crystal, symmetry, case, theory, work function [eV]
Rh5Y, P6/mmm, "(10-10) slab, top layer Rh, then 2 Rh", DFT (r2SCAN), 5.34
In4PtPdBa2, Amm2, "(001) slab, top layer Ba, then 2 In and Pt", DFT (r2SCAN), 2.18
MoP (molybdenum phosphide), I4_1md, "(101) slab, top layer P, then Mo", DFT (r2SCAN), 5.33
Au3SnSb2, I4/mmm, "(110) surface, ending in Au3SnSb2 over Au3SnSb2", DFT (r2SCAN), 4.48
Zr5Mo, C2/m, "(20-1) surface, ending in half a plane of Zr over Zr and Zr", DFT (r2SCAN), 3.17
EuAu3(CN)6·3H2O, P6_3/mcm, "(10-10) slab, top layer a half-occupied layer of Au, then 2 H", r²SCAN+rVV10, 6.01
MnN, F-43m, "(100) surface, ending in half a plane of N over Mn", DFT (r2SCAN), 5.37
U2Ir2Sn, P4/mbm, "(201) surface, ending in Ir over U", DFT (r2SCAN), 3.40
ZnZr2N, Cmcm, "(010) slab, top layer Zn, then Zr", DFT (r2SCAN), 4.67
hexagonal RuHfP, -, "(10-10) slab, top layer RuHfP, then Ru", DFT (r2SCAN), 4.35
Ir3Ca2O8, R-3m, "(01-12) slab, top layer a half-occupied layer of Ir, then O", DFT (r2SCAN), 4.72
AuEu2Ge3, Fmmm, "(001) slab, top layer a half-occupied layer of Eu, then 2 Ge", DFT (r2SCAN), 2.71
ScCo2RuC, P4/mmm, "(001) surface, ending in ScRu over Co2C", DFT (r2SCAN), 4.37
LaNi2Rh3, P6/mmm, "(0001) surface, ending in half a plane of LaNi2 over 3 Rh", DFT (r2SCAN), 3.29
Ga2Co3Mn, P-3m1, "(0001) slab, top layer a half-occupied layer of Co, then Ga", DFT (r2SCAN), 4.38
Sn3La5, P6_3/mcm, "(10-10) slab, top layer LaSn, then La", DFT (r2SCAN), 2.88
Ir2SrP2, P3_221, "(10-10) slab, top layer P, then IrP", DFT (r2SCAN), 4.50
Nb3S5, P1, "(21-2) slab, top layer 3 Nb (out of 5 Nb), then NbS5", DFT (r2SCAN), 5.10
Co2IrO6, P42/mnm, "(110) surface, ending in O (out of 3 O) over 2 O (out of 3 O) and Co4Ir2O6", r²SCAN+U, 6.61
In2Cu2PdNiZr2, P-4m2, "(101) slab, top layer 2 In, then NiPd", DFT (r2SCAN), 4.16
β-TiFeH, Pmma, "(101) surface, ending in half a plane of Ti2H over Fe", DFT (r2SCAN), 3.10
Tl3Ho, Pm-3m, "(110) slab, top layer 2 Tl, then HoTl", DFT (r2SCAN), 3.84
Zn3Hf3N, Fd-3m, "(111) slab, top layer N (out of Zn3N), then Zn", DFT (r2SCAN), 4.04
Ba2InIrO6, Fm-3m, "(111) surface, ending in In over BaO3", DFT (r2SCAN), 4.55